DFT results

According to GGA-PBEsol, a (100)-oriented Cu2GdSi2 surface (I4/mmm) (4.0 Å slab) has a ⟨dNN⟩ of 2.452 Å, a distance between the top and bottom atomic planes of the slab of 2.201 Å and a closest atom–atom distance of 2.334 Å. According to PBE0, MnAuCs2Br6 (I4/mmm) has a theoretical energy of the lowest unoccupied state relative to the highest occupied state of 1.379 eV and a maximum local spin moment of 4.117 Bohr magnetons. According to r²SCAN+SOC, a (110)-oriented AlAuTi surface (F-43m) (6.4 Å slab) (remark: doubtful: it includes the strain energy of another functional's geometry) has a surface energy σ of 2.0 J/m². At the MACE-MPA-0 (machine-learned potential) level, Au2Mg3Ge4 (C2/m) shows an E_form of -0.2 eV/atom. At the vdW-DF2 level, a neutral Cs_K center in RhKCs2F6 (Fm-3m) (40-atom host supercell) shows a theoretical largest gap near EF of 2.132 eV and a theoretical energy of the lowest unoccupied state relative to the highest occupied state of 2.132 eV. At the vdW-DF2 level, SrRu2SiP (I4mm) shows a D(E) averaged from about 0.4 eV below to about 0.4 eV above EF of 0.435 states/eV per atom. According to HSEsol, the (010) surface of Be2CdSe3 (Fdd2) (17.4 Å film) has a theoretical direct gap Eg,dir of 3.246 eV. According to GGA-PBEsol, W2O3 (R-3c) has a volume per atom of 11 A^3/atom. According to r²SCAN+rVV10, Al6NiTa (C2) has a D(E) averaged from about 0.4 eV below to about 0.4 eV above EF of 0.317 states/eV per atom. At the vdW-DF-C09 level, gamma-Mg2GeO4 shows a harmonic mean of the directional hole effective masses of 0.875 m₀. According to DFT-LDA, Co9MoTa2 (P-3m1) (remark: doubtful: it includes the strain energy of another functional's geometry) has an E_form of -0.3 eV/atom. At the rev-vdW-DF2 level, BiSb3S8 (Cm) shows an effective mass of electrons of 0.33 m₀. At the DFT-LDA level, NiHfP (P63/mmc) shows a D(E) averaged from about 0.2 eV below to about 0.2 eV above EF of 0.533 states/eV per atom. According to MACE-MPA-0 (machine-learned potential), Zn substituting for In in Rh2PtIn (P4/mmm) (1 in 8) has a substitutional energy of 0.3 eV. At the HISS level, a neutral Sn_Ti center in a sheet of SnTiZrS6 (36-atom host supercell) shows a valence band maximum below the vacuum level of 7.5 eV. According to GGA-PBEsol, Ti2Hf4SiGe3 (Cm) has an E_form of -0.7 eV/atom. According to r²SCAN+D3(BJ)-ATM, a neutral O_i center in Cu4Pd5 (I4/mmm) (27-atom cell, Cu-rich growth conditions) (remark: doubtful) has an energy of formation of 0.1 eV. According to r2SCAN meta-GGA, a (100)-oriented VTi2O4 surface (Fdd2) (7.1 Å slab) (remark: doubtful) has a maximum local spin moment of 2.117 Bohr magnetons. At the HSEsol level, a (100)-oriented PtZr2Si2Ge surface (Pmn21) (6.0 Å slab) shows a theoretical band gap Eg of 0.0 eV. According to vdW-DF3-opt2, a (010)-oriented GeS2 surface (Fdd2) (15.0 Å slab) has a conduction band minimum below the vacuum level of 4.8 eV. At the N12-SX level, Zn3S2Se (I-4m2) shows a theoretical largest gap near EF of 3.083 eV and a theoretical energy of the lowest unoccupied state relative to the highest occupied state of 3.083 eV. According to DFT-LDA, MoMgO4 (C2/c) has an effective mass of electrons of 2.71 m₀. According to r2SCAN meta-GGA, the (110) surface of HfTiSi4 (F222) (8.4 Å film) has a D(E) averaged from about 0.2 eV below to about 0.2 eV above EF of 0.545 states/eV per atom. According to BLYP, the (10-10) surface of Y3NiZn2Al3 (P-62m) (18.0 Å film) (remark: doubtful: it includes the strain energy of another functional's geometry) has a surface energy σ of 1.1 J/m². According to GGA-PBEsol, a film with its surfaces parallel to the (0001) planes of IrRu2O6 (~8 Å slab cut parallel to the {111} planes of the cubic parent structure) has a workfunction of 5.4 eV. At the HISS+SOC level, a (100)-oriented Hg2SeTe surface (P-4m2) (6.7 Å slab) shows a theoretical direct gap Eg,dir of 1.400 eV. At the HSE06 hybrid DFT level, a neutral Ga vacancy in FeCoGaSi (F-43m) (32-atom cell) shows a D(E) averaged from about 0.4 eV below to about 0.4 eV above EF of 0.124 states/eV per atom. According to GGA-PBEsol, the (11-20) surface of TaNb2VN4 (P3m1) (4.3 Å film) has a surface energy σ of 3.2 J/m². At the GGA-PBEsol level, a neutral Zn vacancy (next to 3 Si) in Ca2Zn2SiGe (P-6m2) (24-atom cell, from the pure elements) shows an energy of formation of 1.6 eV. At the rMS-RPBEl level, W substituting for Mo in TaMoS3Te (P2/m) (1 in 4) shows a D(E) averaged from about 0.4 eV below to about 0.4 eV above EF of 0.450 states/eV per atom. At the r2SCAN meta-GGA level, Br substituting for C in tetragonal YC2 (I4/mmm) (1 in 16) shows a lattice constant a of 3.764 Å, a unit-cell parameter c of 6.273 Å, a mean dopant–nearest-neighbour distance of 2.011 Å and a change in average atomic volume of 6.234 %. At the r2SCAN meta-GGA level, MnTaTi2 (P4/mmm) shows a volume per atom of 15 A^3/atom.